Simulation summary

compound & system & theory & remark & result \\
\hline
amorphous In-Ga oxide (In:Ga = 1:5) & Ga atom (bonded to 5 O; 3.37 Å from the defect) at an O vacancy (charge 0; the missing O was bonded to 3 Ga; nearest metals Ga at 1.5 Å, Ga at 1.5 Å, Ga at 3.4 Å, Ga at 3.7 Å and Ga at 3.7 Å) & r2SCAN meta-GGA & such values missed their lab check; a learned potential made the glass; includes a lasting rearrangement of the glass & quadrupole coupling C_Q of ⁷¹Ga 16.4 MHz; field-gradient asymmetry η 0.44 \\
amorphous Ga-Zn oxide (Ga:Zn = 5:1) & Ga atom (bonded to 4 O; 2.74 Å from the defect) at an O vacancy (charge +2; the missing O was bonded to 3 Ga; nearest metals Ga at 2.1 Å, Ga at 2.6 Å, Ga at 2.7 Å, Ga at 2.9 Å and Ga at 3.8 Å) & LAK on r²SCAN geometries & such values missed their lab check; a learned potential made the glass; includes a lasting rearrangement of the glass & quadrupole coupling C_Q of ⁷¹Ga 8.7 MHz \\